Computed values

Calculations on YScTa2O8 (yttrium scandium tantalum oxide) (P2) with DFT (PBE) (remark: doubtful) yield a directionally averaged hole effective mass (harmonic mean) of 2.681 m₀.
Calculations on ordered InTe0.5S0.5 (Fmmm) with rSCAN yield a calculated electronic band gap of 0.2 eV.
With PET-MAD-S 1.6 (machine-learned potential), we obtain for InGa2N3 (indium gallium nitride) (P63mc) a V/N of 13 Å³ per atom.
Calculations on NbTeF2 (P4/mmm) (+3.6% isotropic strain within the (001) plane) with DFT-LDA yield a V/N of 23 Å³ per atom.
With rSCAN, we obtain for a freestanding sheet of MoO2Br2 an IP of 7.3 eV.
Calculations on CuAuAg6In4 (Cm) with r2SCAN meta-GGA (remark: doubtful: it includes the strain energy of another functional's geometry) yield a formation enthalpy of 0.0 eV/atom.
With PBE+U, we obtain for CdMnZnS3 (Imm2) (+1.5% biaxial strain in the (001) plane) a largest on-site spin moment of 4.478 μ_B.
Calculations on NbMo3S7Se (Pm) (+3% isotropic strain within the (001) plane) with r2SCAN+rVV10 yield a mean density of states in a window of roughly ±0.4 eV centred on EF of 0.262 states/eV per atom.